r2SCAN on r2SCAN+rVV10 geometries predicts that a Hf atom (in C13H17HfO; bonded to O and 10 C, and to O of the surface) of the adsorbed product of the step O-H* + Hf(MeCp)2Me(OMe) → O-Hf(MeCp)2(OMe)* + CH4 on hydroxylated m-HfO₂(-111) with terminal and bridging OH coverages of 2.3 and 2.3 nm⁻² (coverage 0.76 per nm²) (remark: the product may have lower forms) has a Bader effective charge of hafnium in the ground state of 2.32 e, a net Bader charge of the core-ionized hafnium atom, core-hole charge included of 2.27 e and a ΔN_Bader of the adsorbate (core-hole state minus ground state, overestimates charge transfer) of 0.27.